With DFT-r2SCAN, we obtain for neutral palladium on the antimony site ($\mathrm{Pd_{Sb}}$) in Pd$_3$Sb$_2$S$_2$ (I2$_1$3, cubic) (28 atoms per supercell) (remark: doubtful: the cells may differ in a second way, such as a distortion that only some of them made, so their differences needn't come from the stated change) a max. displacement of host atoms of 0.591 Å.
With DFT-PBEsol, we obtain for a neutral native tin interstitial ($\mathrm{Sn_{i}}$) in Sc$_2$SnN (P6$_3$/mmc, hexagonal) (32 atoms per supercell) a max. displacement of host atoms of 0.929 Å.
Calculations on a neutral interstitial oxygen atom ($\mathrm{O_{i}}$) in Ca$_4$MgSe$_5$ (R$\bar{3}$m, rhombohedral) (30 atoms per supercell) with DFT-r2SCAN yield a max. displacement of host atoms of 0.513 Å.
With DFT-r2SCAN, we obtain for a neutral Ca interstitial in Ca2IrO4 (Cmmm) (28-atom cell) a max. displacement of host atoms of 0.145 Å.
Calculations on a neutral interstitial oxygen atom ($\mathrm{O_{i}}$) in Ca$_5$Sn$_2$Sb (I4/mcm, tetragonal) (32 atoms per supercell) with DFT-r2SCAN yield a max. displacement of host atoms of 0.286 Å.
Calculations on a neutral native gold interstitial ($\mathrm{Au_{i}}$) in YAu$_2$Si$_2$ (I4/mmm, tetragonal) (25 atoms per supercell) with DFT-r2SCAN yield a max. displacement of host atoms of 0.561 Å.
With DFT-r2SCAN, we obtain for a neutral interstitial krypton atom ($\mathrm{Kr_{i}}$) in Zr$_2$CuAs$_4$ (P$\bar{4}$m2, tetragonal) (28 atoms per supercell) a max. displacement of host atoms of 2.534 Å.
Calculations on a neutral native gold interstitial ($\mathrm{Au_{i}}$) in Ca$_2$Au$_3$Zn$_6$ (P31m, trigonal) (33 atoms per supercell) with DFT-r2SCAN yield a max. displacement of host atoms of 0.407 Å.
Calculations on a neutral native palladium interstitial ($\mathrm{Pd_{i}}$) in PdIn (P6/mmm, hexagonal) (36 atoms per supercell) with DFT-r2SCAN yield a max. displacement of host atoms of 0.295 Å.
With DFT-r2SCAN, we obtain for a neutral Pb vacancy in BaPbHf2O6 (Amm2) (40-atom cell) a max. displacement of host atoms of 0.224 Å.
With DFT-HSE06, we obtain for a neutral Na interstitial in NaBiZr2O6 (C2/m) (30-atom cell) a max. displacement of host atoms of 1.721 Å.
With DFT-r2SCAN, we obtain for a neutral O interstitial in LaCu2Zn10 (P-1) (26-atom cell) a max. displacement of host atoms of 0.178 Å.
With DFT-r2SCAN, we obtain for a neutral Al vacancy (3-fold site) in PtAl3 (Cmcm) (32-atom cell) a max. displacement of host atoms of 0.205 Å.
With DFT-r2SCAN, we obtain for neutral nickel on the hafnium site ($\mathrm{Ni_{Hf}}$) in Hf$_3$Zr$_3$NiSb$_2$ (P31m, trigonal) (27 atoms per supercell) a max. displacement of host atoms of 0.124 Å.
Calculations on a neutral native indium interstitial ($\mathrm{In_{i}}$) in In$_5$Ga$_3$As$_5$Sb$_3$ (Cm, monoclinic) (48 atoms per supercell) with DFT-r2SCAN yield a max. displacement of host atoms of 0.244 Å.
Calculations on a neutral interstitial helium atom ($\mathrm{He_{i}}$) in ZrIBr$_2$ (Cmcm, orthorhombic) (32 atoms per supercell) with r²SCAN+D3(BJ) yield a max. displacement of host atoms of 0.121 Å.
With DFT-r2SCAN, we obtain for a neutral interstitial hydrogen atom ($\mathrm{H_{i}}$) in hcp magnesium (36 atoms per supercell) a max. displacement of host atoms of 0.075 Å.
Calculations on a neutral interstitial neon atom ($\mathrm{Ne_{i}}$) in Ag$_2$ZnSnS$_2$Te$_2$ (Fmm2, orthorhombic) (32 atoms per supercell) with DFT-r2SCAN yield a max. displacement of host atoms of 0.151 Å.
With DFT-r2SCAN, we obtain for a neutral Ag vacancy in Ba2MgAg2 (P4/mbm) (30-atom cell) a max. displacement of host atoms of 0.224 Å.
Calculations on a neutral Lu interstitial in La2YLuO6 (R3) (30-atom cell) with DFT-r2SCAN (remark: doubtful: the cell, or its vacuum, may be too small for this result) yield a max. displacement of host atoms of 1.756 Å.
Calculations on a neutral native phosphorus interstitial ($\mathrm{P_{i}}$) in Ga$_6$NP$_5$ (C222, orthorhombic) (24 atoms per supercell) with DFT-r2SCAN yield a max. displacement of host atoms of 0.990 Å.
With r²SCAN+rVV10, we obtain for a neutral interstitial copper atom ($\mathrm{Cu_{i}}$) in Ge$_3$BiGaTe$_6$ (Cm, monoclinic) (33 atoms per supercell) a max. displacement of host atoms of 0.101 Å.
With DFT-r2SCAN, we obtain for a neutral Rh interstitial in Ba8RhPtAg2 (P2/m) (24-atom cell) a max. displacement of host atoms of 0.307 Å.
Calculations on a neutral interstitial hydrogen atom ($\mathrm{H_{i}}$) in SnSi$_2$ (P2/m, monoclinic) (24 atoms per supercell) with DFT-r2SCAN yield a max. displacement of host atoms of 0.634 Å.
With r²SCAN+rVV10, we obtain for a neutral interstitial hydrogen atom ($\mathrm{H_{i}}$) in MoSTe (P3m1, trigonal) (36 atoms per supercell) a max. displacement of host atoms of 0.053 Å.
Calculations on a neutral native carbon interstitial ($\mathrm{C_{i}}$) in RbCrC$_2$O$_6$ (R$\bar{3}$, rhombohedral) (40 atoms per supercell) with DFT-r2SCAN yield a max. displacement of host atoms of 1.494 Å.
Calculations on a neutral La interstitial in BaCa2LaCu (P4/mmm) (30-atom cell) with DFT-PBEsol yield a max. displacement of host atoms of 2.011 Å.
Calculations on a neutral P interstitial in GaAl6PAs6 (R3m) (42-atom cell) with DFT-r2SCAN yield a max. displacement of host atoms of 0.810 Å.
With DFT-r2SCAN, we obtain for a neutral N interstitial in BaCo2Ga9 (P6/mmm) (24-atom cell) a max. displacement of host atoms of 0.144 Å.
Calculations on the neutral zinc vacancy ($\mathrm{V_{Zn}}$) (site 1 of 2) in TaPd$_5$Zn$_4$ (P4/mmm, tetragonal) (40 atoms per supercell) with DFT-r2SCAN yield a max. displacement of host atoms of 0.095 Å.
With DFT-r2SCAN, we obtain for a neutral N vacancy (site 7 of 8) in Hf6ZrNbN8 (Cm) (48-atom cell) (remark: doubtful: the cells may differ in a second way, such as a distortion that only some of them made, so their differences needn't come from the stated change) a max. displacement of host atoms of 0.135 Å.
Calculations on a neutral native germanium interstitial ($\mathrm{Ge_{i}}$) in SrGeN$_2$ (P2$_1$/c, monoclinic) (32 atoms per supercell) with DFT-HSE06 yield a max. displacement of host atoms of 1.282 Å.